α-quartz silica (P3₂21, #154), Os_Si center, net spin 0 μB at charge 0 and 1 μB at charge -1, in a metastable form at charge -1 | HISS (remark: the spin is unsure; a lower electronic state was found; the carrier changes its orbital on the way; a real capture probably passes through an excited state; such barriers missed their lab check, and real ones can be far lower) | non-radiative electron-capture barrier by Marcus theory, starting from charge state 0: 0.22 eV | Marcus activation energy for hole capture by the defect in charge state -1: 2.11 eV
polar orthorhombic (Pca21) ZrO2 with Al on 12.5% of the cation sites and compensating vacancies on 3.12% of the O sites, with the dopants filling adjacent cation planes in turn, normal to the polar phase's b axis, stress-free, Zr28Al4O62 cell | r2SCAN+rVV10 (remark: not checked against measurements; the polar phase is strongly distorted) | unit-cell edge length a: 5.221 Å | lattice constant b: 5.020 Å | c: 5.066 Å
substoichiometric antipolar Pbca Hf₀.₂₅Zr₀.₇₅O₂ missing 6.25% of its oxygen atoms, with the vacancies uncompensated, stress-free, one quasi-random Zr24Hf8O60 cell | r2SCAN (remark: not checked against measurements) | relative energy with respect to the ferroelectric Pca2_1 phase: -13.6 meV per formula unit
bare TiN(100), reaction SiH2I2 → SiH2I* + I* at a full inhibitor layer of butanethiol (bound by BuSH → C4H9S* + ½ H2; 5.6 per nm²), less one molecule per cell,, 1.78 nm² cell, gas at 10 Pa | transition-state theory on rev-vdW-DF2//r2SCAN+rVV10 (remark: not checked against measurements; from a constrained structure, not a true saddle; the product can fall back, so it assumes a further step that takes 1 s; the reference layer relaxed to a lower form; the top may be a constrained point on the way into the layer; with estimated vibrations) | log10 of the net rate per site in s⁻¹ at 250 °C, ignoring competing reactions: -9.9 | log10 of the net rate per site in s⁻¹ at 400 °C, ignoring competing reactions: -10.6 | log10 of the net rate per site in s⁻¹ at 550 °C, ignoring competing reactions: -11.0
Si replacing Ni at a (110) twin boundary in NiSi (MnP-type), 2.94 solute atoms per nm² | r2SCAN + Landauer transport (remark: this method missed its lab check on pure metals' clean boundaries; may not be converged) | excess specific resistance relative to the clean boundary: 0.14 fΩ m² | specific resistance: 1.31 fΩ m² | mean reflection coefficient for electrons: 44.1 % | Landauer G/A: 0.3380 ×10¹⁵ S/m²
the aqueous cleavage of the Si-N bond of SiF3-NH2 (a cluster model of silicon nitride) by acid hydrolysis with H3O⁺, 3 further explicit waters, etchant at 1 mol/L, associative path | ωB97M-V/SMD//B3LYP-D4 (remark: this method missed its lab check; a structure keeps a stray imaginary mode; probably too high, as the hydronium must stay beside the bond) | free energy of the third activated complex (H transfer) relative to the sum of the individual reactant free energies at 25 °C: -12.0 kJ mol⁻¹
hydrogen interstitial at the Σ75 asymmetric grain boundary (3 4̄ 0)/(2 1̄1 10) in face-centered cubic copper, misorientation angle 52.2°, site ranked 48 of 151 from the most stable by a learned potential, 1.04 solute atoms per nm² | LAK + Landauer transport (remark: the same calculation in r2SCAN missed its lab check on pure metals' clean boundaries) | excess specific resistance relative to the clean boundary: 0.025 fΩ m² | specific resistance: 0.227 fΩ m² | mean reflection coefficient for electrons: 20.9 % | Landauer G/A: 0.9221 ×10¹⁵ S/m²
gas-phase reaction TiCl4(OMe2) → TiCl4 + Me2O | a collision-limit estimate on r2SCAN-D4//PBE0-D3(BJ) (remark: not checked against measurements; at the collision or kT/h limit) | log10 k_∞ (s⁻¹), upper bound, 200 °C: 13.0
SiH₂Cl₂(ads) → SiHCl₂(ads) + H(ads) on CoSi₂(111) (Si termination, Si precoverage 16.1 nm⁻²), 1.12 nm² cell | rev-vdW-DF2 (remark: not checked against measurements) | reaction energy with each species adsorbed separately: -0.82 eV
Ru(0001), with a quarter layer of O in hcp hollows (2×2), O atom (bonded to 3 Ru of the surface) of reacted O3 (split into O (on Ru) and O2 (on Ru)), coverage 0.99 per nm² | r2SCAN on r2SCAN+rVV10 geometries (remark: other products may be lower) | Bader charge on O in the ground state: -0.79 e | Bader charge on core-ionised O, counting the hole's positive charge: -0.62 e | core-hole-induced increase in the adsorbate's Bader electron count (overestimates CT): 0.83
H-capped silicon (100)-(2×1) surface, one H on each atom of the dimers, reaction TiI4 → TiI3* + I* (opening one of the surface's Si-Si bonds), 1.18 nm² cell | rev-vdW-DF2//r2SCAN+rVV10 (remark: not checked against measurements) | final-state energy with products adsorbed, relative to reactants at infinite separation: 0.53 eV
elementary step Ni(C₂H₅)Cl* + H* → NiCl* + C₂H₆* on Ni(111) | rev-vdW-DF2 (remark: this method puts whole depositions too far uphill) | reaction energy with each species adsorbed separately: 0.27 eV